crystal	symmetry	functional	E_f [eV atom⁻¹]
Ge7 S2 Se1 Te4	R3m, #160	PET-MAD-S 1.6 (machine-learned potential)	-0.07
RhNi2Sn	P4/mmm	MACE-MPA-0 (machine-learned potential)	-0.23
In1 Ni6 Sn1	P-6m2, #187	HSE06 hybrid DFT	-0.10
Au2 Hf1 Zn1	Fm-3m, #225	GGA-PBEsol	-0.46